## Al2AsSb (space group Pmn21)
DFT (PBE) results
calculated direct gap Eg,dir: 0.924 eV